{"formula": "Ti2CuAl3", "sg": "Cmmm", "case": "same cell size and shape as Ti2PtAl3", "xc": "r2SCAN", "total EPC strength λ": 0.198, "electronic MFP λ_e (T = 300 K) [nm]": 9.904}
{"formula": "TiMoSi4", "sg": "C2/m", "xc": "r2SCAN", "total EPC strength λ": 0.304, "electronic MFP λ_e (T = 300 K) [nm]": 10.11}
{"formula": "Hf2ZrMoSi2", "sg": "Fmm2", "xc": "r2SCAN", "total EPC strength λ": 0.468, "electronic MFP λ_e (T = 300 K) [nm]": 3.654}
{"formula": "WN", "sg": "Cm", "xc": "r2SCAN", "total EPC strength λ": 0.145, "electronic MFP λ_e (T = 300 K) [nm]": 17.75}
{"formula": "ZrTa5", "sg": "Cmmm", "xc": "r2SCAN", "remark": "doubtful", "total EPC strength λ": 1.616, "electronic MFP λ_e (T = 300 K) [nm]": 1.425}
{"formula": "trigonal BaSi2", "sg": "P-3m1", "case": "-1.5% biaxial strain in the (11-20) plane", "xc": "PBEsol", "total EPC strength λ": 0.443, "electronic MFP λ_e (T = 300 K) [nm]": 7.477}
{"formula": "W3Mo", "sg": "Ama2", "xc": "PBEsol", "total EPC strength λ": 0.292, "electronic MFP λ_e (T = 300 K) [nm]": 9.592}
{"formula": "Ir7Ga", "sg": "Fm-3m", "xc": "r2SCAN", "total EPC strength λ": 0.430, "electronic MFP λ_e (T = 300 K) [nm]": 7.066}
{"formula": "AuPt3", "sg": "Pmmm", "case": "on the lattice of RhPt3", "xc": "PBEsol", "total EPC strength λ": 0.312, "electronic MFP λ_e (T = 300 K) [nm]": 9.253}
{"formula": "Ba2PtZn", "sg": "Amm2", "xc": "r2SCAN", "total EPC strength λ": 0.424, "electronic MFP λ_e (T = 300 K) [nm]": 4.421}
{"formula": "Ta2Ru2RhCo3", "sg": "C2/m", "xc": "r2SCAN", "total EPC strength λ": 0.374, "electronic MFP λ_e (T = 300 K) [nm]": 6.486}
{"formula": "Zr3InN", "sg": "Pmmm", "xc": "r2SCAN", "remark": "doubtful", "total EPC strength λ": 0.683, "electronic MFP λ_e (T = 300 K) [nm]": 3.038}
{"formula": "RuIr3", "sg": "Pmmm", "xc": "r2SCAN", "total EPC strength λ": 0.478, "electronic MFP λ_e (T = 300 K) [nm]": 7.135}
{"formula": "Cu2STe", "sg": "P-4m2", "case": "biaxial ε_∥ = +2.4%, (100) plane", "xc": "PBEsol", "total EPC strength λ": 0.556, "electronic MFP λ_e (T = 300 K) [nm]": 5.587}
{"formula": "ZrNbTi2N4", "sg": "Pmm2", "case": "same cell size and shape as ZrNbW2N4", "xc": "r2SCAN", "total EPC strength λ": 0.924, "electronic MFP λ_e (T = 300 K) [nm]": 2.262}
{"formula": "NbW", "sg": "Pmm2", "xc": "PBEsol", "total EPC strength λ": 0.774, "electronic MFP λ_e (T = 300 K) [nm]": 2.387}